DFT results

We ran DFT-LDA on P_S in tetragonal LaSF (space group P4/nmm) (1 in 8) and found that its total spin moment m_s of the cell is 1 μB and its maximum spin magnetic moment on a single atom is 0.686 μB.

When neutral v_Tl in rhombohedral RbTlC₂O₆ (space group R3̄) (40-atom cell) is calculated with r2SCAN meta-GGA, the total spin moment m_s of the cell is 3 μB and the maximum spin magnetic moment on a single atom is 0.175 μB.

We ran r²SCAN+rVV10 on Cu_Zn (site 3 of 4) in orthorhombic MgZn₂O₃ (magnesium zinc oxide) (space group Amm2) (1 in 8) and found that its total spin moment m_s of the cell is 1 μB and its maximum spin magnetic moment on a single atom is 0.665 μB.

When Sb substituting for Ti in MgZrTiO5 (space group Cmc21) (1 in 6) is calculated with Hartree-Fock, the total spin moment m_s of the cell is 1 μB and the maximum spin magnetic moment on a single atom is 0.196 μB.

When Co_Cu in rhombohedral Cu₃NbS₃Se (space group R3m) (1 in 12) is calculated with r²SCAN+rVV10, the total spin moment m_s of the cell is 2 μB and the maximum spin magnetic moment on a single atom is 1.852 μB.

We ran r2SCAN meta-GGA on neutral v_Y (site 1 of 2) in monoclinic Y₃Sc₂AlN₆ (yttrium scandium aluminum nitride) (space group C2/m) (36-atom cell) (remark: doubtful: the moment doesn't fit the electron count, so bands are partly filled on this k-mesh) and found that its total spin moment m_s of the cell is 1.593 μB and its maximum spin magnetic moment on a single atom is 0.318 μB.

When Ta_Ti in beta-Al₂TiO₅ (space group Cmcm) (1 in 6) is calculated with MS-B86bl (remark: doubtful), the total spin moment m_s of the cell is 0.082 μB and the maximum spin magnetic moment on a single atom is 0.202 μB.

We ran r²SCAN+D4 on a neutral K vacancy (next to 2 Cs, 4 Cu, 5 K and 4 P) in CsK3Cu2P2 (space group Pm) (32-atom cell) and found that its total spin moment m_s of the cell is 1 μB and its maximum spin magnetic moment on a single atom is 0.059 μB.

We ran TASK on a neutral Mg-on-Ga antisite in MgZnGa2Al2O8 (space group Imm2) (28-atom cell) and found that its total spin moment m_s of the cell is 0.997 μB and its maximum spin magnetic moment on a single atom is 0.147 μB.

We ran r2SCAN meta-GGA on Cd_Pd (site 2 of 4) in tetragonal Pd₉NiSn₂ intermetallic (space group P4/mmm) (5.56% Cd) (remark: doubtful) and found that its total spin moment m_s of the cell is 3.764 μB.

We ran DFT (PBEsol) on Na_Ba in rhombohedral Ba₂TlNbO₆ (barium thallium niobium oxide) (space group R3̄) (1 in 8) and found that its total spin moment m_s of the cell is 0.997 μB and its maximum spin magnetic moment on a single atom is 0.079 μB.

When vanadium incorporated on the Si sublattice (site 2 of 2) in orthorhombic SiO₂ (space group Ibam) (1 in 12) is calculated with BLYP, the total spin moment m_s of the cell is 1 μB and the maximum spin magnetic moment on a single atom is 0.887 μB.

When neutral v_As (next to 4 Al) in trigonal ordered In₀.₂₅Al₀.₇₅P₀.₅As₀.₅ (space group P3m1) (32-atom cell) is calculated with DFT-LDA (remark: doubtful: the moment doesn't fit the electron count, so bands are partly filled on this k-mesh), the total spin moment m_s of the cell is 0.556 μB and the maximum spin magnetic moment on a single atom is 0.030 μB.

When neutral v_Na in tetragonal Na₂CrO₄ (sodium chromium oxide) (space group I4̄2m) (28-atom cell) is calculated with DFT-LDA, the total spin moment m_s of the cell is 1 μB and the maximum spin magnetic moment on a single atom is 0.108 μB.

We ran r2SCAN meta-GGA on Sn_P (next to 4 Al) in rhombohedral In₂Al₅P₃As₄ (space group R3m) (1 in 9) and found that its total spin moment m_s of the cell is 1 μB and its maximum spin magnetic moment on a single atom is 0.163 μB.

We ran DFT-LDA on neutral Liᵢ in rhombohedral TiP₂S₆ (space group R3) (36-atom cell) and found that its total spin moment m_s of the cell is 0.955 μB and its maximum spin magnetic moment on a single atom is 0.232 μB.

We ran HSE06 hybrid DFT on N_O (6-fold site) in cubic Ca₆PtO₈ (calcium platinum oxide) (space group Fm3̄m) (1 in 32) and found that its total spin moment m_s of the cell is 1 μB and its maximum spin magnetic moment on a single atom is 0.538 μB.

When neutral v_Au in rhombohedral Ca₂AuO₂Br (space group R3̄m) (24-atom cell) is calculated with PBEsol+SOC, the total spin moment m_s of the cell is 0.950 μB, the maximum spin magnetic moment on a single atom is 0.231 μB and the maximum absolute site-resolved orbital moment m_orb is 0.051 μB.

We ran r2SCAN meta-GGA on a neutral O vacancy (site 3 of 3) in EuMoO4Cl (space group C2/m) (28-atom cell) and found that its total spin moment m_s of the cell is 26 μB and its maximum spin magnetic moment on a single atom is 6.401 μB.

We ran PBEsol+SOC on S_I in tetragonal SrAcO₂I (space group I4mm) (1 in 5) and found that its total spin moment m_s of the cell is 0.980 μB, its maximum spin magnetic moment on a single atom is 0.396 μB and its maximum absolute site-resolved orbital moment m_orb is 0.010 μB.

When Si_S in monoclinic SO₃ (space group P2₁/c) (1 in 8) is calculated with rVV10, the total spin moment m_s of the cell is 2 μB and the maximum spin magnetic moment on a single atom is 0.780 μB.

We ran mBEEF on Bi_Se (site 2 of 3) in triclinic ordered RbSbS₀.₅Se₁.₅ (space group P1) (1 in 12) and found that its total spin moment m_s of the cell is 1.001 μB and its maximum spin magnetic moment on a single atom is 0.322 μB.

We ran r2SCAN meta-GGA on Sb_Te in orthorhombic Sr₂OTe (space group Cmcm) (1 in 8) and found that its total spin moment m_s of the cell is 1 μB.

We ran DFT (PBEsol) on Fe_In (site 2 of 3) in tetragonal In₃P₂As (space group P4̄m2) (1 in 24) (remark: doubtful: the moment doesn't fit the electron count, so bands are partly filled on this k-mesh) and found that its total spin moment m_s of the cell is 3.66 μB and its maximum spin magnetic moment on a single atom is 2.744 μB.